Simulation summary

PBE+D3(BJ) predicts that Ga7FeSe8 in Cm (middle pair) has a minimum distance between the two iron atoms of 3.779 angstrom.